Computed values

## Br-terminated Si(100)-(2×1) (one Br per dimer atom), one impact of a neutral 5 eV H atom, incident along the normal, aimed at a point 0.1 Å from the highest Si atom, on a line that passes 0.77 Å from Br 2.1 Å above the top and 0.10 Å from Si at the top, slab at 0 K, depths below the host's highest atom, negative above it
r2SCAN molecular dynamics results
remark: the total energy wasn't well conserved; one trajectory, not a mean
kinetic energy of the projectile (at 143.3 fs): 1.60 eV

## adsorbate-free Pt(111), one impact of a neutral 6.8 eV Xe atom, incident at 30° from the normal, on a line that passes 0.61 Å from Pt at the top and 0.42 Å from Pt 2.3 Å below the top, slab at 0 K, depths below the host's highest atom, negative above it
r2SCAN molecular dynamics results
remark: one trajectory, not a mean
kinetic energy of the projectile (at 118.7 fs): 0.79 eV
kinetic energy of the projectile (at 160.2 fs): 1.83 eV
kinetic energy of the projectile (at 196.2 fs): 2.20 eV
kinetic energy of the projectile (at 232.2 fs): 2.22 eV
kinetic energy of the projectile (at 268.2 fs): 2.17 eV
kinetic energy of the projectile (at 304.2 fs): 2.13 eV

## bare W(100), one impact of a neutral 8 eV He atom, incident along the normal, on a line that passes 1.41 Å from W at the top and 1.74 Å from W at the top, slab at 0 K, depths below the host's highest atom, negative above it
r2SCAN molecular dynamics results
remark: the total energy wasn't well conserved; one trajectory, not a mean
kinetic energy of the projectile (at 0.7 fs): 7.95 eV
kinetic energy of the projectile (at 4 fs): 8.01 eV
kinetic energy of the projectile (at 7.3 fs): 7.66 eV
kinetic energy of the projectile (at 10.8 fs): 6.76 eV
kinetic energy of the projectile (at 14.6 fs): 4.37 eV
kinetic energy of the projectile (at 19.7 fs): 2.66 eV

## pristine monoclinic HfO2(-111), one impact of a neutral 25 eV Ar atom, incident along the normal, aimed at a point 0.1 Å from the highest atom, which is O, on a line that passes 0.10 Å from O at the top and 1.82 Å from Hf 0.9 Å below the top, slab at 0 K, depths below the host's highest atom, negative above it
r2SCAN molecular dynamics results
remark: one trajectory, not a mean
kinetic energy of the projectile (at 77.5 fs): 0.35 eV
kinetic energy of the projectile (at 117.6 fs): 0.43 eV
kinetic energy of the projectile (at 158.2 fs): 0.49 eV
kinetic energy of the projectile (at 197.2 fs): 0.49 eV
kinetic energy of the projectile (at 236.2 fs): 0.49 eV

## (0001)-oriented graphite, one impact of a neutral 14 eV Ar atom, target at 0 K, bombarded at 45° to the normal, line of incidence 1.90 and 0.92 Å from two C atoms in the top surface plane, depth zero at the highest host atom, negative on the vacuum side
r2SCAN molecular dynamics results
remark: one trajectory, not a mean
kinetic energy of the projectile (at 58.6 fs): 5.84 eV
kinetic energy of the projectile (at 70.8 fs): 5.98 eV
kinetic energy of the projectile (at 82.8 fs): 6.09 eV
kinetic energy of the projectile (at 94.8 fs): 6.11 eV
kinetic energy of the projectile (at 106.8 fs): 6.12 eV

## adsorbate-free Cu(111), one impact of a neutral 15 eV Ar atom, incident perpendicular to a 0 K slab, targeted 0.1 Å from the middle of the widest opening between the top atoms, undeflected path passing 1.36 Å from one top Cu atom and 1.47 Å from another, depths positive below and negative above the uppermost host atom
r2SCAN molecular dynamics results
remark: one trajectory, not a mean
kinetic energy of the projectile (at 1.3 fs): 15.03 eV
kinetic energy of the projectile (at 8.9 fs): 14.94 eV
kinetic energy of the projectile (at 16.6 fs): 14.57 eV
kinetic energy of the projectile (at 24.5 fs): 13.06 eV
kinetic energy of the projectile (at 33.3 fs): 7.88 eV
kinetic energy of the projectile (at 37.8 fs): 4.07 eV